DFT results

Task: estimate the r²SCAN result for MgIrNbO6 [P42nm].
Answer: hole effective mass mh* in the (001) plane 4.6 m_0 and mh* (∥ c) 17 m_0

Task: estimate the r²SCAN result for CeMgTl [P-62m] (remark: metallic, and in good metals electrons carry most of the heat).
Answer: bulk/shear modulus ratio 1.40, longitudinal sound velocity vL 3.68 km s⁻¹, vt 2.23 km s⁻¹, Debye sound velocity vD 2.46 km s⁻¹, Debye temp. 242 K and amorphous limit of the lattice thermal conductivity 0.49 W/mK

Task: estimate the r²SCAN result for CaYRh2 [P4/mmm].
Answer: free-carrier plasma frequency 5.73 eV, RMS Fermi velocity 8.41 ×10⁵ m/s, bulk resistivity × electron mean free path 12.8 ×10⁻¹⁶ Ω m², ωp,min 5.59 eV, maximum Drude plasma frequency 5.80 eV and ρλ along the most favorable axis 12.5 ×10⁻¹⁶ Ω m²

Q: What does r²SCAN give for TiRu3Be8 [P3m1]?
A: The formation energy from the elements is -0.46 eV/atom.

Task: estimate the r²SCAN result for YHfCu [Cmcm].
Answer: volume 21.4 A^3/atom

Q: What does r²SCAN shifted to the HSE06 gap give for Ca2CuF8 [C2/m]?
A: The static refractive index n(0) is 1.91, the electronic dielectric constant is 3.65, the refractive index at 589 nm is 1.97, the static electronic birefringence is 0.331, the Δn(589 nm) is 0.385 and the direct-transition absorption onset at α = 1 × 10⁴ cm⁻¹ is 1.57 eV.

Task: estimate the r²SCAN+SOC result for GaSe2 [P1].
Answer: valence-band spin-splitting energy 17 meV, conduction band spin-splitting energy 8 meV and CB spin-splitting coefficient α 0.19 eV Å

Task: estimate the r²SCAN result for VMnNi4 [C2/m].
Answer: stiffness matrix element C44 78.0 GPa, stiffness matrix element C55 76.4 GPa, stiffness matrix element C66 107 GPa, stiffness matrix element C15 41.1 GPa, stiffness matrix element C25 -45.6 GPa and stiffness matrix element C35 1.9 GPa

Q: What does r²SCAN+rVV10 give for TlSr2YBr8 [P2/m]?
A: The principal component of the electric field gradient at the yttrium site is 3.87 ×10²¹ V/m² and the ηQ(Y) is 0.08.

Task: estimate the r²SCAN+rVV10 result for RbAuUSeS2 [Cmcm].
Answer: avg. Bader vol. (Rb) 27.5 Å^3, avg. Bader vol. (Au) 23.0 Å^3, avg. Bader vol. (U) 19.6 Å^3, avg. Bader vol. (Se) 29.6 Å^3 and avg. Bader vol. (S) 30.7 Å^3

Task: estimate the r²SCAN result for Ba2CaWO6 [R-3].
Answer: avg. Bader vol. (Ba) 22.9 Å^3, avg. Bader vol. (Ca) 10.9 Å^3, avg. Bader vol. (W) 8.4 Å^3 and avg. Bader vol. (O) 13.9 Å^3

Task: estimate the r²SCAN result for Y6PtIn2 [P-62m].
Answer: average net Bader charge per Y atom 1.30 e, average net Bader charge per Pt atom -3.20 e and average net Bader charge per In atom -2.30 e

Task: estimate the r²SCAN result for Fe4NiRh [C2/m].
Answer: worst-axis resistivity scaling figure of merit ρ0 × λ 10.3 ×10⁻¹⁶ Ω m² and current spin polarization 59 %

Q: What does r²SCAN give for ScPdZn [P-62m]?
A: The principal component of the electric field gradient at the scandium site is 0.93 ×10²¹ V/m², the ηQ(Sc) is 0.44, the unsigned quadrupole coupling constant (QCC) of Sc is 4.92 MHz, the position of the highest-frequency peak in the scandium NQR spectrum is 1.03 MHz, the principal component of the electric field gradient at the zinc site is 1.70 ×10²¹ V/m² and the ηQ(Zn) is 0.11.

Task: estimate the r²SCAN result for FeNi2Zn [I4/mmm].
Answer: shear modulus 79.2 GPa, E 208 GPa, Poisson's coefficient ν 0.31, ρ_calc 8.65 g/cm3, bulk modulus of elasticity 182 GPa and elastic anisotropy index Aᵁ 1.6

Q: What does r²SCAN give for Sr3Pd6As4P2 [Immm]?
A: The avg. Bader vol. (Sr) is 17.7 Å^3, the avg. Bader vol. (Pd) is 18.9 Å^3, the avg. Bader vol. (As) is 21.7 Å^3 and the avg. Bader vol. (P) is 17.2 Å^3.

Q: What does r²SCAN+SOC give for C3H3BrN2 [P2_1/c]?
A: The valence-band spin-splitting energy is 0.00 meV, the valence-band spin-splitting strength αv is 0.00 eV Å, the conduction band spin-splitting energy is 0.00 meV and the CB spin-splitting coefficient α is 0.00 eV Å.

Task: estimate the r²SCAN result for CaRh4Si2 [P4_2/mnm].
Answer: computed VBM–CBM gap 0.00 eV

Q: What does r²SCAN give for Mo2CoRh [Pmmm]?
A: The reflectance at a wavelength of 450 nm is 66 %, the reflectance at a wavelength of 550 nm is 66 %, the reflectance at a wavelength of 633 nm is 66 % and the reflectance at a wavelength of 650 nm is 67 %.

Task: estimate the r²SCAN result for LaP2 [Cc].
Answer: hole effective mass at 8° from the c axis 0.70 m_0, b-axis hole effective mass 0.97 m_0 and mh at 8° to the (100) plane normal 1.2 m_0

Q: What does r²SCAN+rVV10 give for Y7NBr12 [R-3]?
A: The free-carrier plasma frequency is 1.00 eV, the RMS Fermi velocity is 1.80 ×10⁵ m/s, the bulk resistivity × electron mean free path is 102 ×10⁻¹⁶ Ω m², the ωp,min is 0.65 eV, the maximum Drude plasma frequency is 1.47 eV and the ρλ along the most favorable axis is 55.9 ×10⁻¹⁶ Ω m².

Task: estimate the HSE06 result for Sr2CaPN [P4/mmm].
Answer: computed smallest direct band-gap energy Eg,dir 1.07 eV and computed energy gap including spin-orbit interaction 1.07 eV

Task: estimate the r²SCAN+rVV10 result for Ge3SiTe4 [Pmn21].
Answer: volume 26.2 A^3/atom

Task: estimate the r²SCAN+U result for FePtSnO6 [P4_2nm].
Answer: shear modulus 84.9 GPa, E 225 GPa, Poisson's coefficient ν 0.33, ρ_calc 7.66 g/cm3, bulk modulus of elasticity 213 GPa and elastic anisotropy index Aᵁ 2.1